Computed values

At the MACE-MPA-0 (machine-learned potential) level, trigonal Ni8CoMn2Fe [P-31m] shows a c44 of 64.26 GPa, a highest phonon frequency at q = 0 for the cell used in the calculation of 254.2 cm⁻¹, a Voigt-Reuss-Hill Poisson ratio ν_VRH of 0.289, a v_L (polycrystal) of 5.616 km s⁻¹, a S-wave velocity of the polycrystalline material of 3.059 km s⁻¹ and a Debye temperature Θ_D from the average sound velocity of 454.2 K. At the r²SCAN level, hexagonal RhTiGe [P63/mmc] shows a calculated energy gap of 0.00 eV. At the r²SCAN level, orthorhombic Ga2Zn2Cu7(010) surface [Imm2] (5.4 Å thick film) (remark: doubtful) shows a D(E) averaged from about 0.2 eV below to about 0.2 eV above E_F of 0.397 states/eV per atom. According to HSE06, monoclinic Sc3Te2Se2(110) surface [C2/m] (7.4 Å thick film) (remark: doubtful: it includes the strain energy of another functional's geometry) has a surface energy γ of 0.62 J/m^2. According to HISS, Cd substituting for Ir in IrAl3 [P63/mmc] (25% Cd) (remark: doubtful: the cells may differ in a second way, such as a distortion that only some of them made, so their differences needn't come from the stated change) has a D(E) averaged from about 0.4 eV below to about 0.4 eV above E_F of 0.197 states/eV per atom. At the LDA level, Pb4SnSTe4 [Cm] (remark: doubtful) shows a hole effective mass (harmonic mean over directions) of 0.077 mₑ. According to r²SCAN, substitutional Sb on the Sn site in cubic SnV6Ge [Pm-3] (1 of 4 replaced) has a ΔE_sub of -0.71 eV. According to PBEsol, the neutral Pd vacancy (site 4 of 4) in tetragonal CuPd9Zr2 [P4/mmm] (24 atoms per supercell, pure elements as reference) has a formation enthalpy of 1.86 eV. At the r2SCAN+SOC level, the (100) surface of Nb8Mo [I4/mmm] (9.8 Å film) shows an electron work function of 3.62 eV. According to PET-OMat-S (machine-learned potential), neutral antisite Cu on the Al sublattice in cubic AlCu7 [Fm-3m] (32-atom cell, Cu-rich growth conditions) has a formation enthalpy of 0.00 eV. According to PBEsol, substitutional As on the Al site in tetragonal AlFe2Mn [I4/mmm] (1 of 8 replaced) has a lattice parameter a of 3.955 Å, a lattice parameter c of 5.619 Å, an average distance from the dopant site to its 8 nearest neighbors of 2.384 Å and a ΔV_atom/V_atom of 0.344 %. According to r2SCAN+D3(BJ), a 2D slab of monoclinic VTi2HfSe8 [P2/m] (1L) has an electron work function of 5.73 eV.